Computed values

Calculations on Sn3Zn3As4 (space group P-42m) with DFT (r2SCAN) (remark: doubtful) yield an electronic density of states near the Fermi level (within about 0.2 eV) of 0.272 states/eV per atom.

With vdW-DF-cx, we obtain for ZrVSi2 (space group Immm) an electronic density of states near the Fermi level (within about 0.2 eV) of 0.557 states/eV per atom and a mean carrier speed at the Fermi energy of 4.703 10⁵ m/s.

Calculations on In₃AlGa₂N₆ (space group P31m) (uniaxially strained by -3% along [0001]) with DFT (PBE) yield an effective mass of electrons of 0.12 m₀.

With DFT (PBE), we obtain for Ca₂CoAg (space group P4/mmm) (remark: doubtful: the run may have ended in a false, metastable or unconverged electronic or spin state) an electronic density of states near the Fermi level (within about 0.2 eV) of 0.667 states/eV per atom, a mean carrier speed at the Fermi energy of 3.036 10⁵ m/s and a maximum spin magnetic moment on a single atom of 0.000 μ_B.

Calculations on ordered Ca₀.₅Sr₀.₅O₂ (space group I422) (uniaxially strained by +1.5% along [001]) with DFT (r2SCAN) yield a calculated minimum direct band gap of 3.563 eV.

Calculations on ordered Ge₁.₅Si₁.₅N₄ (space group P6̄) (uniaxially strained by -1.5% along [11̄00]) with PET-OMat-S (machine-learned potential) yield an atomic volume of 12 A^3/atom.

With DFT (PBE), we obtain for delta-tungsten mononitride (space group P6̄m2) an electronic density of states near the Fermi level (within about 0.2 eV) of 0.522 states/eV per atom, a mean carrier speed at the Fermi energy of 6.946 10⁵ m/s, an arithmetic mean of the Voigt and Reuss shear moduli of 161.3 GPa, an aggregate Young's modulus Y (VRH) of 423.3 GPa, a c11 of 637.0 GPa and a c12 of 194.7 GPa. In experiments on WN (phase not stated), the Young's modulus is 390 GPa (single crystal).

Calculations on CuZnTi2O6 (space group R3) with DFT (PBE) yield a heat of formation of -2.2 eV per atom.